We ran PBE+D3(BJ) on W3MoS6Se2 (Imm2) (-1% biaxial strain in the (010) plane) and found that its mh* (harmonic average over directions) is 0.756 m_0, its E_strained − E_unstrained is 3.355 meV/atom and its mean in-plane stress σ∥ (positive = tensile) is -2.888 GPa.

When ScCu₂AlO₄ (P3̄m1) is calculated with mBJ (remark: doubtful), the mh* (harmonic average over directions) is 1.831 m_0.